3C-SiC (F-43m) at a substitutional In doping level of 4.5×10²⁰/cm³ (0.926% of C sites), periodic array of neutral dopants, at the undoped r2SCAN lattice, no spin-orbit coupling
functional: r2SCAN meta-GGA
remark: not checked against measurements
In-projected weight of the conduction-band edge: 1.8 %
difference in conduction band edge energy between spin channels (minority minus majority): 0.006 eV